crystal & symmetry & functional & result \\
\hline
C$_7$H$_5$IO$_2$ & P2$_1$ & r2SCAN+rVV10 & formation energy -0.22 eV/atom \\
ordered Sc$_4$RuZn$_{0.5}$Hg$_{0.5}$ & I4/mmm & BEEF-vdW & net magnetic moment 0.14 μB/atom \\
MnSi (manganese silicide) & Pm$\bar{3}$m & HSE06 & density of states within about 0.2 eV of the Fermi level 0.645 states/eV per atom; mean Fermi velocity 6.212 10⁵ m/s \\
ordered CoGa$_{0.2}$Al$_{0.8}$ & P4/mmm & LAK & density of states within about 0.2 eV of the Fermi level 0.403 states/eV per atom \\